{"compound": "Au8Ga3Sn2", "space_group": "C2/m", "method": "r²SCAN+SOC", "N(E) within ~0.4 eV of EF [states/eV per atom]": 0.298}
{"compound": "ZrIr7", "space_group": "Fm-3m", "system": "neutral Ir vacancy (next to 12 Ir), 32-atom cell", "method": "DFT (PBEsol)", "N(E) within ~0.4 eV of EF [states/eV per atom]": 0.741}